A neutral Au-on-Ca antisite in CaAuAl (space group Pnma) (supercell size: 24 atoms) was studied in r2SCAN+SOC, where its DOS within ~0.4 eV of E_F equals 0.389 states/eV per atom.